| Formula | Space group | Case | Method | Remark | Result |
|---|---|---|---|---|---|
| ZnF2 (110) | - | ligand transfer F* + Hacac → acac* + HF, which hands acac to a top Zn atom (originally bonded to 5 F), 1.65 nm² cell | r2SCAN+rVV10 | - | zero-point correction to the activation barrier from the adsorbed state -0.04 eV; zero-point correction to the apparent activation barrier, measured from the separated reactants -0.03 eV; zero-point vibrational energy correction to the adsorption energy before reaction 0.01 eV |
| protolysis VOCl3 + CH3CH(CH3)OH → VO(CH3CH(CH3)O)Cl2 + HCl (gas phase) | - | - | transition-state theory with Eckart tunneling on ωB97M-V//ωB97X-D3(BJ) | this method missed its lab check on rates | decadic logarithm of the reaction rate constant in cm³ per molecule per second at 100 °C in the high-pressure limit -19.5; decadic logarithm of the reaction rate constant in cm³ per molecule per second at 200 °C in the high-pressure limit -18.7; decadic logarithm of the reaction rate constant in cm³ per molecule per second at 300 °C in the high-pressure limit -18.1; decadic logarithm of the reaction rate constant in cm³ per molecule per second at 400 °C in the high-pressure limit -17.6 |
| β-trisilicon tetranitride | - | Si-site Re (Re_Si), charge +2, spin 1/2, about Cs symmetry, nucleus: Si with 4 N at 1.70 to 1.80 Å, 3.09 Å from the atom with the most spin, mean of 2 alike | PBEsol on HSE06 geometries | the isotropic part lacks core polarization | isotropic part of the ²⁹Si hyperfine tensor -27.7 MHz; anisotropic ²⁹Si hyperfine constant b (A∥ = a + 2b) -1.87 MHz |
| W (wolfram) | Im-3m | substitutional Ir on the W site at the 1/2⟨111⟩ 71° mixed dislocation, Burgers vector 1/2⟨111⟩, line along ⟨111⟩, glide plane (110), one defect per 8.2 Å of line | DFT-PBEsol | the same calculation in r2SCAN missed its lab check | E_b to the dislocation, positive if attractive 1.28 eV |
| cubic diindium trioxide | - | In-site Os (Os_In), on the In site with 6 O neighbours at a mean 2.19 Å, net spin 2 μB at charge +3 and 3 μB at charge +2, in a metastable form at charge +2 | DD-r2SCAN | - | (+3/+2) defect level above the top of the valence band 1.28 eV; (+3/+2) defect level below the bottom of the conduction band 2.24 eV |
| As_2O≡Ga• near Al2O3 on cation-terminated In0.5Ga0.5As(001) | - | 0.5 Å into the In0.5Ga0.5As from interface 2, the lower cation-terminated (001) face of In0.5Ga0.5As against Al2O3, total charge 0, reaction: among the atoms of Ga-H + H′2, a step that breaks In-H and H-H and forms Ga-H, In-O and H-H | DFT-HSE06 | one path at one site in one model; the reactants have a lower arrangement; not checked against measurements | energy of the initial state with respect to a lone neutral passivated site and a free H2 molecule 0.78 eV |
| product complex of the gas-phase protolysis Nb((CH3)3CN)(N(CH3)2)3 + (CH3)3CNH2 → Nb((CH3)3CNH)((CH3)3CN)(N(CH3)2)2 + HN(CH3)2 | - | singlet | ωB97X-D3(BJ) | - | H–N separation for the bond created by the reaction 1.02 Å; Mayer bond order (MBO) of the H–N bond created during the reaction 0.94 |
| α-aluminum(III) oxide | R-3c, #167 | Bi replacing Al, charge -1, spin 1/2, about C3 symmetry, nucleus: O with 3 Al at 1.81 to 1.91 Å and 1 Bi at 2.14 Å, 2.14 Å from the atom with the most spin, mean of 3 alike | DFT-HSE06 | - | ¹⁷O A-tensor eigenvalue of smallest magnitude 3.93 MHz; ¹⁷O HFC principal value A_ii (second largest in magnitude) 5.49 MHz; ¹⁷O principal hyperfine coupling constant (largest in magnitude) -6.41 MHz; core spin-polarisation contribution to A_iso(¹⁷O) 1.83 MHz |
| ferroelectric orthorhombic hafnium(IV) oxide | - | Y–F complex (Y_Hf–F_O), charge -1, spin 1/2, on the O site with 3 Hf at a mean 2.10 Å, about C1 symmetry, nucleus: Hf with 7 O at 2.06 to 2.25 Å, 3.15 Å from the atom with the most spin | PBEsol on HSE06 geometries | this charge is never the stable one; the electron may be partly the host's own | Voronoi atomic spin population ρ 0.200 electrons |
| anatase titanium(IV) oxide | I4_1/amd | Ti-site Ni (Ni_Ti), charge -2, spin 1, about D2d symmetry, nucleus: Ni with 6 O at 2.01 to 2.09 Å, part of the defect and with the most spin | DFT-HSE06 | transition-metal guests' couplings missed their lab check; the orbital term is left out, and may be large | ⁶¹Ni anisotropic hyperfine interaction constant b (A_∥ = a + 2b) 0.15 MHz |
| HfZrO4 (hafnium zirconate) | Pc | vacancy–Ta complex (Vac_O–Ta_Hf), polar orthorhombic phase, Hf and Zr in alternate (001) planes, charge 0, spin 1/2, on the O site with 2 Hf and 2 Zr at a mean 2.19 Å, about C1 symmetry, nucleus: Hf with 7 O at 2.04 to 2.25 Å, 3.51 Å from the atom with the most spin | r2SCAN on HSE06 geometries | hardly checked against measurements for such a metal; the isotropic part lacks core polarization | A_iso(¹⁷⁷Hf) 15.8 MHz; ¹⁷⁷Hf dipolar HFC A_dip (A∥ = A_iso + 2A_dip) 0.53 MHz |
| hydroxylated α-cristobalite SiO2(101) with 4.9 single silanols per nm² | - | reaction O-H* + Mn(EtCp)2 → O-Mn(EtCp)* + EtCpH (first ligand exchange), 1.63 nm² cell | HSE06-D3(BJ)//r2SCAN+rVV10 | r2SCAN+rVV10 missed its lab check on barriers; a higher saddle may lie on the way; a spin crossing wasn't calculated; the path ends above the lowest product, and the step's own rise may be far lower | energetic span δE, max(E_j − E_i) with state j after state i, desorption included 1.09 eV |
| amorphous In-Ga oxide (In:Ga = 1:1) | - | O atom (bonded to 2 In and 1 Ga; 3.05 Å from the defect) at interstitial H (charge +1; as a hydroxyl; nearest metals Ga at 2.3 Å, Ga at 2.5 Å, In at 2.7 Å, In at 2.8 Å and Ga at 3.3 Å) | LAK on r2SCAN geometries | such values missed their lab check; a learned potential made the glass; includes a lasting rearrangement of the glass | C_Q(¹⁷O) 5.08 MHz |
| bare NiSi(010), in the setting Pnma, whose b is the shortest axis | - | N atom (bonded to H and 2 Si, and to Si of the surface) of intact adsorbed SiMe3(NHSiMe3), coverage 0.44 per nm² | r2SCAN on r2SCAN+rVV10 geometries | the thin slab distorts; the surface is metastable, as it has a lower form; at best metastable, as a reacted form is lower | ground-state Bader charge of N -1.97 e; Q_Bader of N (final state, incl. core-hole charge) -1.65 e; number of electrons gained by the adsorbate on core-hole formation from Bader analysis, which overestimates the charge transfer 0.37 |
| Si2N2O | Cmc21 | Al on Si's site next to Al on Si's site, charge +1, spin 3/2, about C1 symmetry, nucleus: Si with 1 O at 1.61 Å and 3 N at 1.70 to 1.77 Å, 3.51 Å from the atom with the most spin | PBEsol on HSE06 geometries | not a gapped ground state in this method; the isotropic part lacks core polarization | isotropic part of the ²⁹Si hyperfine tensor 5.54 MHz; anisotropic ²⁹Si hyperfine constant b (A∥ = a + 2b) -0.10 MHz |
| Hf interstitial in hydrogenated amorphous silicon nitride (a-SiN:H, 20 at.% H) | - | charge +1, Fermi level at mid-gap, mean over cells' lowest sites | DD-PBE0 on r2SCAN geometries | not checked against measurements; the glass is a bond-switching model; the glass settled further in some cells; this method may prefer other sites | dissolution energy with respect to a free Hf atom -5.32 eV |
| Y3Al5O12 garnet | - | Al-site Ag (Ag_Al), on the 16a site with 6 O neighbours at a mean 1.92 Å | DFT-HSE06 | less sure for a partly filled d or f shell; the host's gap may be too narrow | (+2/+1) defect level above the top of the valence band 0.76 eV; (+2/+1) defect level below the bottom of the conduction band 5.52 eV; (+1/0) defect level above the top of the valence band 1.33 eV; donor ionization energy (+1/0) 4.95 eV; acceptor ionization energy (0/-1) 2.59 eV; (0/-1) defect level below the bottom of the conduction band 3.70 eV |
| Si (elemental silicon) | Fd-3m | In at an Si lattice site, negative Frank partial (vacancy type),, Burgers vector 1/3⟨111⟩, line along ⟨110⟩, fault plane (111), core structure: 5/7 ring, with every atom fourfold, one defect per 15.4 Å of line | dielectric-dependent r2SCAN hybrid on r2SCAN geometries | the same calculation in r2SCAN missed its lab check | binding energy to the dislocation (positive = attractive) for a mid-gap Fermi level, charge state +1 at the core and -1 in the bulk 1.06 eV |
| arsenic-doped γ-InSe, R3m, with As substituting for 2% of the Se atoms (3.4×10²⁰ /cm³) | - | bulk layered crystal, periodic array of neutral dopants, site beside 3 In (in its layer's lower half, along z), at the undoped r2SCAN+rVV10 lattice, site symmetry 3m, no spin-orbit coupling | r2SCAN on r2SCAN+rVV10 geometries | the same calculation in HSE06 missed its lab check; another form is close in energy, and other methods may prefer it | conductivity effective mass along c for the undoped host with rigid bands at the same hole concentration 0.212 m₀; rigid-band in-plane (⊥ c) optical effective mass of the undoped host at the same hole density 1.41 m₀ |
| substitutional Mg on a top-layer Si site of the Mo/Si-terminated tetragonal MoSi2(110) surface | - | - | rev-vdW-DF2 | this method missed its lab check on pure metals | energy to replace one silicon atom with magnesium using the elemental solids as reservoirs 0.10 eV; seg. energy (ref. like site at depth 4.5 Å, negative favors this site) -1.35 eV |
| protolytic elimination of CH3OH from SiH3OCH3 + H2 to form SiH4 in the gas phase | - | - | ωB97M-V//ωB97X-D3(BJ) | - | ΔH of reaction at 298 K 75.8 kJ mol⁻¹; free enthalpy of reaction Δ_rG at 100 °C and 1 bar 69.7 kJ mol⁻¹; free enthalpy of reaction Δ_rG at 200 °C and 1 bar 68.3 kJ mol⁻¹; free enthalpy of reaction Δ_rG at 300 °C and 1 bar 67.1 kJ mol⁻¹; free enthalpy of reaction Δ_rG at 400 °C and 1 bar 66.2 kJ mol⁻¹ |
| ScAl | Pm-3m | Pd diffusing by the vacancy mechanism, on Al's site, paired with a vacancy of Al, rich limits set by the pure elements or spontaneous vacancies, ignoring other compounds | optB86b-vdW on r2SCAN geometries | the same calculation in r2SCAN missed its lab check; the whole cell distorts, so it may depend on the cell's size; an upper bound; diffusion in real samples may be far faster | Q with thermal equilibrium vacancies (Sc-rich limit) 2.83 eV; Q with thermal equilibrium vacancies (Al-rich limit) 3.78 eV |
| a-InGaZnO (In:Ga:Zn = 1:1:2) | - | 90 O atoms, defect-free, quenched sample 7 | DFT-r2SCAN | not checked against measurements; a learned potential made the glass | mean initial-state ΔE_B(O 1s) for the 3 sites with 1 In + 2 Ga coordination (zero at the mean of all O sites) 0.46 eV; mean O 1s core-level binding-energy shift for the 14 sites with 1 In, 1 Ga and 1 Zn nearest neighbors (initial state, relative to the mean of all O sites) -0.04 eV; mean O 1s core-level binding-energy shift for the 7 sites with 1 In, 1 Ga and 2 Zn nearest neighbors (initial state, relative to the mean of all O sites) 0.20 eV; mean initial-state ΔE_B(O 1s) for the 9 sites with 1 In + 3 Zn coordination (zero at the mean of all O sites) -0.05 eV |
| vacuum-separated ZrO2 (011) slab containing 8 cation planes and constructed from the antipolar orthorhombic structure (space group Pbca) | - | indexed on a 10.1 × 5.3 × 5.1 Å cell, with 6 H2O taken up on each face per 74 Å² cell | one-shot HSE06 on r2SCAN+rVV10 orbitals and geometries | not checked against measurements; some molecules are loosely bound and turn easily; sensitive to the arrangement of H; the k-mesh can miss a band edge | average bulk-based EA of the two surfaces 1.45 eV |
| InGaZnO4 (indium gallium zinc oxide) | P2/m | Sn–N complex (Sn_Ga–N_O), with its cations ordered, on the O site with 2 Ga + 2 Zn neighbours at a mean 2.03 Å, net spin 1 μB at charge +1 and 0 μB at charge 0, in a metastable form at charge 0 | DFT-r2SCAN | such energies were too low in their lab check | E_em for electron capture at q = +1 (vertical, if radiative) 0.30 eV; vertical photoionization energy for hole emission from charge state +1 1.49 eV |
| a-InGaZnO (In:Ga:Zn = 5:1:6) | - | O atom (bonded to 3 In and 1 Zn; 3.19 Å from the defect) at an O vacancy (charge 0; the missing O was bonded to 2 In and 2 Zn; nearest metals In at 1.8 Å, In at 1.9 Å, Zn at 2.0 Å, Zn at 2.6 Å and Ga at 3.7 Å) | HSE06 on r2SCAN geometries | such values missed their lab check; a learned potential made the glass | C_Q(¹⁷O) -1.52 MHz |
| HfSi(210) surface reaction SiClF2* → SiClF* + F* (Si-terminated slab, cell edges b < c < a) | - | - | rev-vdW-DF2 | - | F–Si distance in the transition state, breaking bond 2.44 Å; ν‡ (magnitude of the imaginary frequency, fixed slab) 135 cm-1; net adsorbate charge at the transition state from Bader analysis -0.98 e; ZPVE correction to the forward barrier height -0.02 eV |
| mixed NH2/NH3-terminated AlN(0001), 3:1 NH2:NH3 over the top Al atoms | - | recoil ejection of H from the surface, kick along the outward normal to the H atom, which has 1 H-N bond to the surface and is outermost, 1.00 nm² cell at 0 K | r2SCAN molecular dynamics | not checked against measurements | estimated final outward KE of ejected H following a recoil of 5.737 eV 0.18 eV; estimated final outward KE of ejected H following a recoil of 7.251 eV 1.88 eV |
| Rh(CH2CHCH2)(CO)2* dissociation into Rh(CH2CHCH2)(CO)* and CO* on H-precovered Rh(211) (11.2 H/nm²) | - | 1.07 nm² cell | rev-vdW-DF2 | - | Rh–C distance in the transition state, breaking bond 2.53 Å; ν‡ (magnitude of the imaginary frequency, fixed slab) 136 cm-1; net adsorbate charge at the transition state from Bader analysis -0.29 e; ZPVE correction to the forward barrier height -0.01 eV |
| TiN | Fm-3m | Sb on Ti's site | PBEsol on r2SCAN geometries | not checked against measurements | Sb impurity formation energy, referenced to bulk Sb and bulk Ti 8.08 eV |
| gaseous GaCl2(OiPr) | - | name: dichloro(isopropoxo)gallium | binary-encounter-Bethe (BEB) theory on Hartree-Fock orbitals with an ωB97M-V threshold | this method missed its lab check | maximum total ionisation cross section by electron impact 17.4 Å² |
| wurtzite gallium mononitride | - | Mo at an interstitial site (Mo_i), charge +1, spin 1/2, about C3v symmetry, nucleus: Ga with 4 N at 1.92 to 1.95 Å, 4.13 Å from the atom with the most spin, mean of 3 alike | DFT-HSE06 | - | ⁶⁹Ga quadrupolar coupling constant C_Q 4.70 MHz; quadrupolar asymmetry parameter η_Q 0.03; Voronoi atomic spin population ρ 0.001 electrons; p-projected spin magnetization within the atom's PAW sphere -0.001 electrons; integrated d spin density inside the atomic PAW sphere 0.001 electrons |